{"formula": "(10-10) HfPo surface", "sg": "P63/mmc", "case": "6.4 Å thick layer", "xc": "TASK", "conduction band minimum below the vacuum level [eV]": 3.03}
{"formula": "(110) Ca3Se4Sn surface", "sg": "P4/mmm", "case": "11.8 Å thick layer", "xc": "SCAN+rVV10", "conduction band minimum below the vacuum level [eV]": 2.68}
{"formula": "lanthanum lutetium oxide (LaLuO3)", "sg": "P3m1", "case": "(11-20) face, 5.6 Å thick layer", "xc": "HSE06@PBE", "conduction band minimum below the vacuum level [eV]": 1.29}
{"formula": "(11-20) BiLuO3 surface", "sg": "R3c", "case": "5.9 Å thick layer", "xc": "BEEF-vdW", "conduction band minimum below the vacuum level [eV]": 2.22}
{"formula": "(100) CdFHO surface", "sg": "Pmn21", "case": "12.1 Å thick layer", "xc": "r²SCAN+rVV10", "conduction band minimum below the vacuum level [eV]": 3.92}
{"formula": "FeO6Sr2Ta", "case": "(010) film, with a thickness of about 11 Å", "xc": "PBEsol", "remark": "not the ground state", "conduction band minimum below the vacuum level [eV]": 4.58}
{"formula": "(010) Ba2Se3 surface", "sg": "Cmc21", "case": "13.2 Å thick layer", "xc": "HSE06", "conduction band minimum below the vacuum level [eV]": 2.47}
{"formula": "UO2Cl", "case": "sheet", "xc": "TASK", "conduction band minimum below the vacuum level [eV]": 5.77}
{"formula": "(11-20) LiPSr surface", "sg": "P63/mmc", "case": "6.5 Å thick layer", "xc": "HSE06", "conduction band minimum below the vacuum level [eV]": 2.67}
{"formula": "(11-20) BeHgS2 surface", "sg": "R3m", "case": "5.6 Å thick layer", "xc": "MS-PBEl", "conduction band minimum below the vacuum level [eV]": 3.93}
{"formula": "(010) Cd2CuGaS4 surface", "sg": "Cm", "case": "3.9 Å thick layer", "xc": "HSE03", "conduction band minimum below the vacuum level [eV]": 3.45}
{"formula": "SrCaZn2Sn2", "sg": "P3m1", "case": "(11-20) surface, 9.3 Å film", "xc": "TASK", "conduction band minimum below the vacuum level [eV]": 2.78}
{"formula": "(11-20) SeTeTlY surface", "sg": "P-6m2", "case": "4.2 Å thick layer", "xc": "HSE06", "conduction band minimum below the vacuum level [eV]": 2.93}
{"formula": "(001) Bi2SSe2 surface", "sg": "Pnma", "case": "5.8 Å thick layer", "xc": "r²SCAN", "conduction band minimum below the vacuum level [eV]": 4.41}
{"formula": "(100) ordered Ba0.5Ca0.5Te2 surface", "sg": "P4/nbm", "case": "3.4 Å thick layer", "xc": "r²SCAN", "conduction band minimum below the vacuum level [eV]": 3.67}
{"formula": "Pb4S3Se", "sg": "Pmmn", "case": "(100) surface, 8.4 Å film", "xc": "HSE06", "conduction band minimum below the vacuum level [eV]": 3.09}
{"formula": "(110) α-manganese dioxide surface", "case": "6.9 Å thick layer", "xc": "HSE06", "remark": "not the ground state", "conduction band minimum below the vacuum level [eV]": 6.85, "experiment": "MnO2 (β, P42/mnm): electron affinity = 5.29 eV (pyrolytic, high vacuum after heat treatment)"}
{"formula": "(100) LaSeSn surface", "sg": "P4/nmm", "case": "8.4 Å thick layer", "xc": "HSE12", "remark": "doubtful", "conduction band minimum below the vacuum level [eV]": 3.89}
{"formula": "(001) wolframite-type nickel molybdate surface", "sg": "P2/c", "case": "4.9 Å thick layer", "xc": "PBEsol", "remark": "not the ground state", "conduction band minimum below the vacuum level [eV]": 6.17}
{"formula": "TiCl3", "sg": "C2/c", "case": "sheet, 1 layer", "xc": "r²SCAN", "conduction band minimum below the vacuum level [eV]": 5.12}
{"formula": "Ca2SnTe3", "sg": "P-3m1", "case": "(11-20) surface, 13.4 Å film", "xc": "r²SCAN+SOC", "conduction band minimum below the vacuum level [eV]": 3.05}
{"formula": "GaAl3P2As2", "sg": "P3m1", "case": "(11-20) surface, 9.8 Å film", "xc": "PBEsol", "conduction band minimum below the vacuum level [eV]": 4.02}
{"formula": "SiP", "case": "Al substituting for Si in a sheet, 1 in 32", "xc": "HSEsol", "remark": "doubtful", "conduction band minimum below the vacuum level [eV]": 5.77}
{"formula": "(100) Cl4Cs2Mg surface", "sg": "I4/mmm", "case": "10.1 Å thick layer", "xc": "PBEsol", "conduction band minimum below the vacuum level [eV]": 1.41}
{"formula": "(11-20) AsBaHMg surface", "sg": "P3m1", "case": "6.8 Å thick layer", "xc": "HISS", "conduction band minimum below the vacuum level [eV]": 2.15}
{"formula": "TlHCl2", "sg": "P21/m", "case": "sheet, 3 layers", "xc": "PBEsol", "conduction band minimum below the vacuum level [eV]": 3.58}
{"formula": "Ge4SSeTe2", "case": "sheet", "xc": "r²SCAN", "remark": "doubtful", "conduction band minimum below the vacuum level [eV]": 3.53}
{"formula": "Cd3HgS3Se", "sg": "Cm", "case": "(010) surface, 8.4 Å film", "xc": "PBEsol", "conduction band minimum below the vacuum level [eV]": 4.42}
{"formula": "(11-20) C4MoSiW2 surface", "sg": "P3m1", "case": "4.7 Å thick layer", "xc": "r²SCAN+SOC", "conduction band minimum below the vacuum level [eV]": 4.51}
{"formula": "HfPt2S3Se3", "sg": "Cm", "case": "sheet, 1 layer thick", "xc": "r²SCAN+rVV10", "remark": "doubtful", "conduction band minimum below the vacuum level [eV]": 4.88}
{"formula": "SnGe3", "sg": "Cmcm", "case": "(001) surface, 8.3 Å film, hydrogen-capped", "xc": "PBEsol+D3(BJ)", "conduction band minimum below the vacuum level [eV]": 3.64}
{"formula": "(11-20) F6Mn2Sn surface", "sg": "P-31m", "case": "8.3 Å thick layer", "xc": "HSE03", "conduction band minimum below the vacuum level [eV]": 2.15}